Simulation summary

scalar-relativistic Hartree-Fock gives the isolated neutral Nb–Tl diatomic system (pair energy minus the sum of the isolated-atom energies, lowest state found) (remark: not checked against measurements) an E_int at R = 0.35 Å of 11114.3 eV, an E_int at R = 0.4 Å of 7652.7 eV, an E_int at R = 0.45 Å of 5346.8 eV, an E_int at R = 0.5 Å of 3820.1 eV, an E_int at R = 0.6 Å of 2105.2 eV and an E_int at R = 0.7 Å of 1235.6 eV.

scalar-relativistic Hartree-Fock gives the isolated neutral Y–Hg diatomic system (pair energy minus the sum of the isolated-atom energies, lowest state found) (remark: not checked against measurements) an E_int at R = 0.8 Å of 700.8 eV, an E_int at R = 0.9 Å of 429.1 eV, an E_int at R = 1 Å of 268.9 eV, an E_int at R = 1.1 Å of 173.1 eV, an E_int at R = 1.2 Å of 114.1 eV and an E_int at R = 1.3 Å of 76.70 eV.

scalar-relativistic r2SCAN gives an isolated pair of neutral Cr and Se atoms (lowest electronic state found, relative to the separate atoms) (remark: not checked against measurements) an E_int at R = 0.6 Å of 746.0 eV, an E_int at R = 0.7 Å of 453.0 eV, an E_int at R = 0.8 Å of 281.5 eV, an E_int at R = 0.9 Å of 175.2 eV, an E_int at R = 1 Å of 109.6 eV and an E_int at R = 1.1 Å of 69.06 eV.

scalar-relativistic MP2 predicts that an isolated pair of neutral As and Cs atoms (lowest electronic state found, relative to the separate atoms) (remark: not checked against measurements) has an E_int at R = 1.3 Å of 68.30 eV, an E_int at R = 1.4 Å of 46.78 eV, an E_int at R = 1.5 Å of 31.88 eV, an E_int at R = 1.6 Å of 21.60 eV, an E_int at R = 1.8 Å of 9.736 eV and an E_int at R = 2 Å of 4.280 eV.

scalar-relativistic LDA gives the isolated neutral Zn–Ga diatomic system (pair energy minus the sum of the isolated-atom energies, lowest state found) (remark: not checked against measurements) an E_int at R = 0.6 Å of 803.4 eV, an E_int at R = 0.7 Å of 465.8 eV, an E_int at R = 0.8 Å of 279.2 eV, an E_int at R = 0.9 Å of 168.8 eV, an E_int at R = 1 Å of 100.1 eV and an E_int at R = 1.1 Å of 60.91 eV.

scalar-relativistic Hartree-Fock gives the As–As pair (neutral atoms, isolated) (pair energy minus the sum of the isolated-atom energies, lowest state found) (remark: not checked against measurements) an E_int at R = 1.2 Å of 49.73 eV, an E_int at R = 1.3 Å of 31.95 eV, an E_int at R = 1.4 Å of 19.97 eV, an E_int at R = 1.5 Å of 11.90 eV, an E_int at R = 1.6 Å of 6.579 eV and an E_int at R = 1.8 Å of 1.134 eV.

scalar-relativistic PBE0 predicts that the isolated neutral Na–Fe diatomic system (pair energy minus the sum of the isolated-atom energies, lowest state found) (remark: not checked against measurements) has an E_int at R = 1.6 Å of 4.103 eV, an E_int at R = 1.8 Å of 1.768 eV, an E_int at R = 2 Å of 0.586 eV, an E_int at R = 2.2 Å of -0.025 eV and an E_int at R = 2.4 Å of -0.353 eV.

scalar-relativistic ωB97M-V predicts that an isolated pair of neutral Zn and Hf atoms (lowest electronic state found, relative to the separate atoms) (remark: not checked against measurements; lacks spin-orbit coupling, which matters here) has an E_int at R = 1.6 Å of 13.06 eV, an E_int at R = 1.8 Å of 6.108 eV, an E_int at R = 2 Å of 2.657 eV, an E_int at R = 2.2 Å of 0.974 eV, an E_int at R = 2.4 Å of 0.201 eV and an E_int at R = 2.6 Å of -0.114 eV.

scalar-relativistic MP2 gives the isolated neutral Cu–Rb diatomic system (pair energy minus the sum of the isolated-atom energies, lowest state found) (remark: not checked against measurements) an E_int at R = 1.4 Å of 18.13 eV, an E_int at R = 1.5 Å of 11.45 eV, an E_int at R = 1.6 Å of 7.192 eV, an E_int at R = 1.8 Å of 2.712 eV, an E_int at R = 2 Å of 0.730 eV and an E_int at R = 2.2 Å of -0.296 eV.

scalar-relativistic LDA predicts that the isolated neutral Sc–Y diatomic system (pair energy minus the sum of the isolated-atom energies, lowest state found) (remark: not checked against measurements) has an E_int at R = 0.6 Å of 827.6 eV, an E_int at R = 0.7 Å of 505.4 eV, an E_int at R = 0.8 Å of 314.7 eV, an E_int at R = 0.9 Å of 195.9 eV, an E_int at R = 1 Å of 125.9 eV and an E_int at R = 1.1 Å of 81.51 eV.

scalar-relativistic MP2 gives the isolated neutral Pt–Pb diatomic system (pair energy minus the sum of the isolated-atom energies, lowest state found) (remark: not checked against measurements) an E_int at R = 0.45 Å of 8296.0 eV, an E_int at R = 0.9 Å of 618.2 eV, an E_int at R = 1 Å of 388.7 eV and an E_int at R = 1.1 Å of 248.9 eV.

scalar-relativistic LDA predicts that the isolated neutral Mn–Ga diatomic system (pair energy minus the sum of the isolated-atom energies, lowest state found) (remark: not checked against measurements) has an E_int at R = 1.2 Å of 35.99 eV, an E_int at R = 1.3 Å of 22.53 eV, an E_int at R = 1.4 Å of 13.62 eV, an E_int at R = 1.5 Å of 7.938 eV, an E_int at R = 1.6 Å of 4.279 eV and an E_int at R = 1.8 Å of 0.456 eV.

scalar-relativistic ωB97M-V gives the isolated neutral Fe–Sb diatomic system (pair energy minus the sum of the isolated-atom energies, lowest state found) (remark: not checked against measurements) an E_int at R = 0.7 Å of 633.8 eV, an E_int at R = 0.8 Å of 391.5 eV, an E_int at R = 0.9 Å of 251.0 eV, an E_int at R = 1 Å of 162.2 eV, an E_int at R = 1.1 Å of 104.1 eV and an E_int at R = 1.2 Å of 67.26 eV.

scalar-relativistic LDA gives the isolated neutral O–Cs diatomic system (pair energy minus the sum of the isolated-atom energies, lowest state found) (remark: not checked against measurements) an E_int at R = 1.8 Å of -3.202 eV and an E_int at R = 2 Å of -3.967 eV.

scalar-relativistic PBE0 gives an isolated pair of neutral B and Mg atoms (lowest electronic state found, relative to the separate atoms) (remark: not checked against measurements) an E_int at R = 2.2 Å of -0.623 eV.

scalar-relativistic CCSD(T) predicts that the isolated neutral Ne–Sn diatomic system (pair energy minus the sum of the isolated-atom energies, lowest state found) (remark: not checked against measurements) has an E_int at R = 1.1 Å of 55.75 eV, an E_int at R = 1.2 Å of 34.91 eV, an E_int at R = 1.3 Å of 22.06 eV, an E_int at R = 1.4 Å of 14.11 eV, an E_int at R = 1.5 Å of 9.155 eV and an E_int at R = 1.6 Å of 6.028 eV.

scalar-relativistic MP2 gives the isolated neutral Ni–As diatomic system (pair energy minus the sum of the isolated-atom energies, lowest state found) (remark: not checked against measurements) an E_int at R = 0.25 Å of 9523.4 eV, an E_int at R = 0.8 Å of 277.8 eV, an E_int at R = 0.9 Å of 164.9 eV, an E_int at R = 1 Å of 94.97 eV, an E_int at R = 1.1 Å of 55.67 eV and an E_int at R = 1.2 Å of 32.64 eV.

scalar-relativistic PBE0 gives the Ag–Ag pair (neutral atoms, isolated) (pair energy minus the sum of the isolated-atom energies, lowest state found) (remark: not checked against measurements) an E_int at R = 2.4 Å of -1.430 eV.

scalar-relativistic PBE0 predicts that the isolated neutral Zr–Ru diatomic system (pair energy minus the sum of the isolated-atom energies, lowest state found) (remark: not checked against measurements) has an E_int at R = 1.3 Å of 33.03 eV, an E_int at R = 1.4 Å of 16.51 eV, an E_int at R = 1.5 Å of 6.477 eV, an E_int at R = 1.6 Å of 0.575 eV, an E_int at R = 1.8 Å of -4.391 eV and an E_int at R = 2 Å of -5.095 eV.

scalar-relativistic MP2 gives the isolated neutral He–Ta diatomic system (pair energy minus the sum of the isolated-atom energies, lowest state found) (remark: not checked against measurements; lacks spin-orbit coupling, which matters here) an E_int at R = 0.6 Å of 139.0 eV, an E_int at R = 0.7 Å of 82.67 eV, an E_int at R = 0.8 Å of 51.31 eV, an E_int at R = 0.9 Å of 32.63 eV, an E_int at R = 1 Å of 20.81 eV and an E_int at R = 1.1 Å of 13.22 eV.

scalar-relativistic PBE0 predicts that the isolated neutral Cd–Au diatomic system (pair energy minus the sum of the isolated-atom energies, lowest state found) (remark: not checked against measurements) has an E_int at R = 0.9 Å of 483.6 eV, an E_int at R = 1 Å of 308.4 eV, an E_int at R = 1.1 Å of 200.0 eV, an E_int at R = 1.2 Å of 130.9 eV, an E_int at R = 1.3 Å of 86.28 eV and an E_int at R = 1.4 Å of 56.71 eV.

scalar-relativistic MP2 predicts that the isolated neutral Be–F diatomic system (pair energy minus the sum of the isolated-atom energies, lowest state found) (remark: not checked against measurements) has an E_int at R = 0.6 Å of 69.75 eV, an E_int at R = 0.7 Å of 35.71 eV, an E_int at R = 0.8 Å of 16.05 eV, an E_int at R = 0.9 Å of 5.012 eV, an E_int at R = 1 Å of -1.039 eV and an E_int at R = 1.1 Å of -4.226 eV.

scalar-relativistic r2SCAN predicts that an isolated pair of neutral Ru and Bi atoms (lowest electronic state found, relative to the separate atoms) (remark: not checked against measurements) has an E_int at R = 0.4 Å of 8186.9 eV, an E_int at R = 0.45 Å of 5724.2 eV, an E_int at R = 0.5 Å of 4127.9 eV, an E_int at R = 0.6 Å of 2304.0 eV, an E_int at R = 0.7 Å of 1338.2 eV and an E_int at R = 0.8 Å of 794.2 eV.

scalar-relativistic ωB97M-V predicts that the isolated neutral Fe–Sr diatomic system (pair energy minus the sum of the isolated-atom energies, lowest state found) (remark: not checked against measurements) has an E_int at R = 1.2 Å of 40.84 eV, an E_int at R = 1.3 Å of 25.81 eV, an E_int at R = 1.4 Å of 16.51 eV, an E_int at R = 1.5 Å of 10.71 eV, an E_int at R = 1.6 Å of 6.969 eV and an E_int at R = 1.8 Å of 3.458 eV.